Relaxed structures from a DFT study of C on O's site next to Y on Hf's site in HfO2 (P21/c); at a 3-fold site of O

They can include metastable forms, forms that only their symmetry keeps from distorting, and reference structures, such as a clean host or a free molecule. Many lattices were held, and may come from another functional. Learned potentials proposed many of the starting structures, and made any amorphous part.

A supercell with the defect (1 C, 31 Hf, 63 O and 1 Y atoms, charge +2, net moment 1 μB), relaxed in r2SCAN:
96
Lattice="1.7293 0 -10.4475 9.3624 0 5.2101 -5.1136 -10.3633 0.0068" pbc="T T T"
Hf 0.372 -2.416 -9.395
Hf -2.767 -10.175 -8.875
O -0.82 -6.186 -8.633
O 1.102 -8.982 -7.909
O 1.019 -3.848 -7.946
O 1.577 -6.473 -7.728
O 1.525 -1.347 -7.74
O -1.762 -9.449 -7.147
O 3.343 -4.304 -7.009
Hf 5.068 -5.35 -6.766
Hf -0.028 -5.43 -6.746
Hf 5.096 -0.107 -6.747
Hf 2.21 -7.959 -6.3
Hf 2.169 -2.817 -6.316
Hf 7.269 -2.792 -6.338
O 3.931 -6.911 -6.067
O 3.878 -1.642 -6.105
O -1.212 -6.925 -5.994
O 0.593 -9.1 -5.332
O 0.612 -3.942 -5.334
O 5.691 -3.862 -5.347
O 5.681 -9.112 -5.227
O 1.077 -1.275 -5.156
O 6.207 -1.222 -5.152
O 1.103 -6.441 -5.115
O 6.155 -6.359 -5.09
O 2.882 -8.586 -4.39
O 8.021 -3.468 -4.438
O 2.897 -3.387 -4.393
O -2.224 -8.651 -4.336
Hf 4.634 -2.343 -4.158
Hf -0.476 -7.56 -4.109
Hf 4.611 -7.516 -4.129
Hf -0.478 -2.42 -4.136
Hf -3.424 -10.237 -3.815
Hf 1.756 -10.145 -3.721
Hf 1.736 -4.962 -3.694
Hf 6.852 -4.964 -3.7
O 8.617 -0.833 -3.476
O -1.644 -6.061 -3.381
O 3.474 -5.99 -3.438
O 3.465 -0.766 -3.348
O 0.16 -9.049 -2.702
O 5.209 -8.998 -2.681
O 0.182 -3.839 -2.715
O 5.286 -3.846 -2.733
O 5.837 -1.375 -2.555
O 0.682 -6.525 -2.506
O 5.777 -6.524 -2.505
O 0.731 -1.336 -2.51
O 2.447 -9.546 -1.788
O 7.614 -4.358 -1.819
O 2.443 -4.388 -1.743
Hf -0.875 -5.39 -1.509
Hf 4.214 -5.393 -1.533
Hf 4.385 -0.276 -1.492
Hf 9.265 -0.226 -1.538
Hf 1.358 -7.969 -1.086
Hf 6.416 -7.963 -1.075
Hf 1.366 -2.784 -1.098
Hf 6.458 -2.85 -1.115
O 3.211 -1.907 -0.932
O -2.55 -9.755 -0.827
O 3.108 -6.956 -0.834
O 8.165 -1.777 -0.846
O -1.923 -6.95 -0.737
O -0.107 -9.123 -0.084
O 4.861 -9.132 -0.133
O -0.217 -3.922 -0.104
O 4.865 -3.932 -0.09
O 0.338 -6.419 0.134
O 5.384 -6.433 0.09
O 0.217 -1.262 0.088
O 5.444 -1.264 0.085
C -2.549 -9.546 0.529
O 7.176 -3.468 0.8
O 2.116 -8.616 0.855
O 2.027 -3.264 0.906
Hf 3.855 -2.412 1.003
Hf -1.176 -7.511 1.102
Hf 3.813 -7.537 1.085
O 2.759 -0.368 1.297
Hf 0.947 -10.131 1.543
Hf 6.007 -4.979 1.538
Hf 0.913 -4.912 1.524
O 2.622 -5.977 1.749
O 7.763 -0.867 1.793
O 4.564 -9.098 2.483
O 4.447 -3.81 2.49
O 4.859 -6.438 2.645
O 4.785 -1.3 2.663
O 1.657 -9.509 3.449
O 6.727 -4.343 3.446
Hf 8.493 -0.222 3.693
Y 5.534 -7.864 4.133
O 7.282 -1.74 4.364

A supercell with the defect (1 C, 31 Hf, 63 O and 1 Y atoms, charge +2, net moment 1 μB), relaxed in HSE06:
96
Lattice="1.7293 0 -10.4475 9.3624 0 5.2101 -5.1136 -10.3633 0.0068" pbc="T T T"
Hf 0.367 -2.416 -9.398
Hf -2.768 -10.171 -8.877
O -0.825 -6.192 -8.613
O 1.031 -3.846 -7.953
O 1.114 -8.984 -7.911
O 1.566 -6.471 -7.719
O 1.52 -1.34 -7.736
O -1.756 -9.439 -7.157
O 3.354 -4.288 -7.025
Hf 5.063 -5.351 -6.767
Hf -0.032 -5.429 -6.744
Hf 5.093 -0.102 -6.744
Hf 2.214 -7.96 -6.299
Hf 2.174 -2.816 -6.317
Hf 7.27 -2.793 -6.34
O 3.87 -1.628 -6.091
O -1.222 -6.908 -5.976
O 3.92 -6.894 -6.047
O 5.7 -3.859 -5.355
O 0.602 -9.098 -5.338
O 0.624 -3.94 -5.341
O 5.687 -9.11 -5.228
O 1.092 -6.443 -5.106
O 6.148 -6.361 -5.084
O 1.067 -1.278 -5.149
O 6.196 -1.22 -5.147
O 8.03 -3.485 -4.459
O -2.215 -8.666 -4.353
O 2.892 -8.603 -4.407
O 2.908 -3.401 -4.409
Hf 4.632 -2.342 -4.161
Hf -0.48 -7.56 -4.108
Hf 4.608 -7.516 -4.128
Hf -0.484 -2.423 -4.137
Hf -3.423 -10.24 -3.82
Hf 1.759 -10.144 -3.719
Hf 1.74 -4.961 -3.694
Hf 6.858 -4.965 -3.7
O 8.606 -0.851 -3.459
O -1.658 -6.085 -3.357
O 3.463 -6.009 -3.421
O 3.458 -0.773 -3.336
O 0.167 -9.052 -2.707
O 5.215 -8.999 -2.685
O 0.19 -3.843 -2.724
O 5.298 -3.848 -2.741
O 5.829 -1.375 -2.551
O 0.671 -6.524 -2.497
O 5.768 -6.523 -2.499
O 0.72 -1.336 -2.507
O 2.459 -9.528 -1.806
O 2.454 -4.371 -1.762
O 7.626 -4.341 -1.838
Hf -0.88 -5.393 -1.507
Hf 4.211 -5.395 -1.536
Hf 4.382 -0.279 -1.49
Hf 9.262 -0.226 -1.539
Hf 1.362 -7.971 -1.082
Hf 6.421 -7.964 -1.074
Hf 6.464 -2.851 -1.118
Hf 1.369 -2.787 -1.1
O 3.204 -1.897 -0.921
O -2.537 -9.736 -0.814
O 3.096 -6.937 -0.813
O 8.154 -1.761 -0.829
O -1.944 -6.926 -0.711
O -0.096 -9.122 -0.088
O 4.872 -9.133 -0.139
O -0.206 -3.922 -0.11
O 4.874 -3.929 -0.097
O 0.328 -6.424 0.144
O 5.375 -6.437 0.097
O 0.204 -1.263 0.093
O 5.437 -1.266 0.087
C -2.546 -9.541 0.534
O 2.132 -8.637 0.835
O 7.188 -3.491 0.778
O 2.039 -3.282 0.888
Hf 3.859 -2.419 0.995
Hf -1.183 -7.508 1.108
Hf 3.81 -7.534 1.085
O 2.751 -0.351 1.29
Hf 0.95 -10.127 1.542
Hf 6.012 -4.983 1.54
Hf 0.915 -4.912 1.525
O 2.61 -5.995 1.769
O 7.749 -0.888 1.811
O 4.582 -9.098 2.48
O 4.459 -3.815 2.481
O 4.851 -6.438 2.653
O 4.765 -1.302 2.665
O 1.672 -9.49 3.43
O 6.74 -4.324 3.425
Hf 8.489 -0.226 3.692
Y 5.531 -7.864 4.139
O 7.268 -1.723 4.381

A supercell with the defect (1 C, 31 Hf, 63 O and 1 Y atoms, charge +2, net moment 1 μB), relaxed in PBEsol:
96
Lattice="1.7293 0 -10.4475 9.3624 0 5.2101 -5.1136 -10.3633 0.0068" pbc="T T T"
Hf 0.376 -2.41 -9.396
Hf -2.769 -10.168 -8.877
O -0.822 -6.181 -8.63
O 1.101 -8.983 -7.906
O 1.021 -3.848 -7.945
O 1.578 -6.473 -7.728
O 1.524 -1.349 -7.743
O -1.761 -9.451 -7.15
O 3.349 -4.3 -7.015
Hf 5.071 -5.354 -6.766
Hf -0.027 -5.434 -6.746
Hf 5.098 -0.11 -6.746
Hf 2.207 -7.963 -6.301
Hf 2.168 -2.822 -6.318
Hf 7.268 -2.795 -6.338
O 3.926 -6.906 -6.062
O 3.875 -1.641 -6.099
O -1.214 -6.924 -5.994
O 0.594 -9.1 -5.33
O 0.612 -3.941 -5.333
O 5.694 -3.864 -5.344
O 5.68 -9.11 -5.231
O 1.075 -1.275 -5.159
O 6.206 -1.22 -5.154
O 1.1 -6.44 -5.115
O 6.155 -6.361 -5.093
O 2.885 -8.587 -4.393
O 8.024 -3.467 -4.441
O 2.9 -3.391 -4.398
O -2.221 -8.654 -4.345
Hf 4.634 -2.337 -4.159
Hf -0.476 -7.555 -4.109
Hf 4.612 -7.51 -4.129
Hf -0.477 -2.415 -4.136
Hf -3.427 -10.234 -3.819
Hf 1.753 -10.139 -3.721
Hf 1.733 -4.957 -3.695
Hf 6.85 -4.957 -3.701
O 8.616 -0.832 -3.476
O -1.648 -6.064 -3.377
O 3.469 -5.992 -3.434
O 3.463 -0.767 -3.345
O 0.161 -9.048 -2.701
O 5.209 -8.993 -2.681
O 0.182 -3.838 -2.713
O 5.286 -3.844 -2.733
O 5.839 -1.377 -2.558
O 0.679 -6.525 -2.506
O 5.776 -6.523 -2.507
O 0.729 -1.336 -2.515
O 2.449 -9.545 -1.792
O 7.616 -4.356 -1.822
O 2.447 -4.384 -1.748
Hf -0.875 -5.397 -1.506
Hf 4.216 -5.398 -1.533
Hf 4.389 -0.28 -1.491
Hf 9.267 -0.232 -1.54
Hf 1.354 -7.974 -1.085
Hf 6.415 -7.968 -1.077
Hf 6.455 -2.855 -1.116
Hf 1.362 -2.789 -1.101
O 3.206 -1.901 -0.93
O -2.541 -9.743 -0.823
O 3.102 -6.954 -0.829
O 8.161 -1.776 -0.844
O -1.936 -6.948 -0.732
O -0.111 -9.126 -0.081
O 4.859 -9.132 -0.135
O -0.216 -3.922 -0.103
O 4.864 -3.931 -0.089
O 0.334 -6.42 0.132
O 5.382 -6.433 0.089
O 0.22 -1.26 0.085
O 5.447 -1.264 0.085
C -2.546 -9.545 0.531
O 2.116 -8.617 0.85
O 7.178 -3.471 0.796
O 2.03 -3.268 0.899
Hf 3.857 -2.41 1
Hf -1.182 -7.509 1.105
Hf 3.814 -7.533 1.086
O 2.771 -0.356 1.296
Hf 0.943 -10.126 1.544
Hf 6.004 -4.975 1.539
Hf 0.91 -4.91 1.523
O 2.619 -5.982 1.754
O 7.759 -0.868 1.795
O 4.57 -9.095 2.484
O 4.447 -3.811 2.491
O 4.861 -6.443 2.648
O 4.783 -1.302 2.662
O 1.661 -9.504 3.445
O 6.731 -4.339 3.443
Hf 8.495 -0.224 3.692
Y 5.528 -7.868 4.14
O 7.281 -1.737 4.367

A supercell with the defect (1 C, 31 Hf, 63 O and 1 Y atoms, charge +2, net moment 1 μB), relaxed in RPBE:
96
Lattice="1.7293 0 -10.4475 9.3624 0 5.2101 -5.1136 -10.3633 0.0068" pbc="T T T"
Hf 0.378 -2.415 -9.395
Hf -2.767 -10.169 -8.875
O -0.822 -6.182 -8.665
O 1.082 -8.98 -7.906
O 1 -3.851 -7.939
O 1.59 -6.478 -7.743
O 1.537 -1.357 -7.746
O -1.768 -9.459 -7.138
O 3.324 -4.339 -6.979
Hf -0.025 -5.433 -6.75
Hf 5.075 -5.353 -6.767
Hf 5.097 -0.113 -6.748
Hf 2.204 -7.958 -6.304
Hf 2.165 -2.822 -6.316
Hf 7.268 -2.791 -6.336
O 3.955 -6.947 -6.105
O 3.889 -1.665 -6.128
O -1.195 -6.954 -6.021
O 0.579 -9.106 -5.323
O 0.595 -3.947 -5.325
O 5.677 -3.871 -5.336
O 5.672 -9.106 -5.227
O 1.092 -1.268 -5.163
O 6.22 -1.222 -5.16
O 1.116 -6.436 -5.126
O 6.171 -6.363 -5.099
O 2.858 -8.549 -4.357
O 2.874 -3.36 -4.362
O 8.001 -3.436 -4.403
O -2.242 -8.622 -4.305
Hf 4.632 -2.344 -4.157
Hf -0.474 -7.559 -4.11
Hf 4.611 -7.512 -4.13
Hf -0.473 -2.416 -4.134
Hf -3.425 -10.231 -3.806
Hf 1.755 -10.144 -3.723
Hf 1.729 -4.961 -3.692
Hf 6.844 -4.963 -3.699
O 3.495 -5.95 -3.472
O 8.643 -0.796 -3.512
O -1.617 -6.02 -3.417
O 3.481 -0.747 -3.37
O 0.15 -9.044 -2.697
O 5.197 -8.991 -2.673
O 0.169 -3.83 -2.701
O 5.269 -3.841 -2.723
O 5.853 -1.379 -2.564
O 0.696 -6.529 -2.517
O 5.787 -6.528 -2.513
O 0.748 -1.334 -2.514
O 2.422 -9.585 -1.753
O 7.591 -4.392 -1.787
O 2.417 -4.423 -1.703
Hf -0.875 -5.392 -1.508
Hf 4.213 -5.392 -1.531
Hf 4.391 -0.275 -1.498
Hf 9.268 -0.229 -1.537
Hf 1.355 -7.968 -1.088
Hf 6.412 -7.962 -1.075
Hf 6.454 -2.851 -1.112
Hf 1.363 -2.781 -1.095
O 3.227 -1.93 -0.959
O 3.133 -6.998 -0.87
O 8.19 -1.815 -0.881
O -2.57 -9.77 -0.846
O -1.903 -6.997 -0.786
O -0.118 -9.13 -0.082
O 4.846 -9.134 -0.123
O -0.229 -3.924 -0.095
O 4.852 -3.938 -0.079
O 0.343 -6.415 0.121
O 5.397 -6.426 0.084
O 0.228 -1.255 0.08
O 5.458 -1.262 0.081
C -2.554 -9.547 0.515
O 7.15 -3.426 0.84
O 2.086 -8.574 0.895
O 2.002 -3.223 0.943
Hf 3.851 -2.413 1.006
Hf -1.184 -7.523 1.089
Hf 3.816 -7.541 1.087
O 2.769 -0.365 1.287
Hf 0.942 -10.134 1.545
Hf 6.005 -4.978 1.54
Hf 0.912 -4.914 1.522
O 2.651 -5.937 1.708
O 7.793 -0.824 1.757
O 4.551 -9.09 2.497
O 4.432 -3.806 2.501
O 4.874 -6.45 2.643
O 4.799 -1.302 2.656
O 1.626 -9.548 3.487
O 6.7 -4.385 3.488
Hf 8.495 -0.215 3.694
Y 5.534 -7.868 4.136
O 7.306 -1.776 4.327
